compound  symmetry  system  functional  remark  result
orthorhombic Ca₂Pd₂Si  Immm, #71  with the lattice vectors of La₂Pd₂Si  rev-vdW-DF2  doubtful  mean density of states in a window of roughly ±0.2 eV centred on EF 0.543 states/eV per atom
cubic AuNb₆Ru  Pm3̄, #200  -  HSE06  -  mean density of states in a window of roughly ±0.2 eV centred on EF 0.453 states/eV per atom; Voigt–Reuss–Hill shear modulus 94.42 GPa; Hill-averaged Young's modulus 247.7 GPa; elastic stiffness c11 417.2 GPa; elastic stiffness c12 120.8 GPa; elastic stiffness c44 69.24 GPa
tetragonal Co₂CuMnN  P4/mmm, #123  -  LDA  -  mean density of states in a window of roughly ±0.2 eV centred on EF 0.921 states/eV per atom; spin polarisation of the electronic states near the Fermi level -32.26 %; maximum spin magnetic moment on a single atom 1.641 μB
CaF2-type iron disilicide  -  (111) biaxial strain, ε = -0.5%  LDA  -  mean density of states in a window of roughly ±0.2 eV centred on EF 0.834 states/eV per atom; avg. Fermi velocity vF 4.210 10⁵ m/s; total energy per atom referenced to zero strain 0.404 meV per atom; mean biaxial stress (tension positive) -1.000 GPa
orthorhombic CdPb₃Rh₂  Fmmm, #69  -  HSE06  -  mean density of states in a window of roughly ±0.2 eV centred on EF 0.553 states/eV per atom
Al5P3NSb  R3m  -  HSE06  -  mean density of states in a window of roughly ±0.2 eV centred on EF 0.071 states/eV per atom
orthorhombic PSeZr  Immm, #71  -  GGA-PBEsol  -  mean density of states in a window of roughly ±0.2 eV centred on EF 0.139 states/eV per atom; Voigt–Reuss–Hill shear modulus 76.92 GPa; Hill-averaged Young's modulus 189.5 GPa; VRH Poisson's ratio 0.232; aggregate compressional wave velocity VP 6.075 km s⁻¹; S-wave velocity of the polycrystalline material 3.589 km s⁻¹
trigonal As₂GaIn₂Sb  P3̄m1, #164  [0001]–[11̄00] shear strain: +3.38%  GGA-PBEsol  -  mean density of states in a window of roughly ±0.2 eV centred on EF 0.470 states/eV per atom; total energy per atom referenced to zero strain 2.759 meV per atom; τ_shear 1.248 GPa
tetragonal AuPdZn  I4mm, #107  -  LDA  -  mean density of states in a window of roughly ±0.2 eV centred on EF 0.281 states/eV per atom; avg. Fermi velocity vF 9.198 10⁵ m/s
Ni5Ag  Cmmm  on the lattice of Ni5In  GGA-PBEsol  -  mean density of states in a window of roughly ±0.2 eV centred on EF 1.738 states/eV per atom; spin polarisation of the electronic states near the Fermi level -79.39 %; maximum spin magnetic moment on a single atom 0.619 μB
CsCl-type MnNi  -  -  GGA-PBEsol  -  mean density of states in a window of roughly ±0.2 eV centred on EF 0.778 states/eV per atom; avg. Fermi velocity vF 3.466 10⁵ m/s; spin polarisation of the electronic states near the Fermi level -63.49 %; maximum spin magnetic moment on a single atom 3.334 μB
tetragonal AlCu₂Ni  I4/mmm, #139  -  WC  -  mean density of states in a window of roughly ±0.2 eV centred on EF 0.419 states/eV per atom; avg. Fermi velocity vF 7.121 10⁵ m/s
tetragonal CMgSbSc₂  P4/mmm, #123  -  GGA-PBEsol  -  mean density of states in a window of roughly ±0.2 eV centred on EF 0.397 states/eV per atom; Voigt–Reuss–Hill shear modulus 74.90 GPa; Hill-averaged Young's modulus 179.2 GPa; elastic stiffness c11 215.8 GPa; elastic stiffness c12 43.59 GPa; elastic stiffness c13 45.17 GPa
SrGaN  P4/nmm  -1% uniaxial strain along [100]  mBEEF  -  mean density of states in a window of roughly ±0.2 eV centred on EF 0.168 states/eV per atom; total energy per atom referenced to zero strain 0.522 meV per atom; tension-positive uniaxial stress -0.744 GPa
rhombohedral BiIn₃S₂Te₄  R3m, #160  with the lattice vectors of BiSc₃S₂Te₄  r2SCAN+D3(BJ)  -  mean density of states in a window of roughly ±0.2 eV centred on EF 0.159 states/eV per atom
L12 Rh₃Ta  -  [110]–[001] shear strain: +4.5%  r²SCAN  -  mean density of states in a window of roughly ±0.2 eV centred on EF 0.494 states/eV per atom; avg. Fermi velocity vF 5.547 10⁵ m/s; total energy per atom referenced to zero strain 18.81 meV per atom; τ_shear 9.241 GPa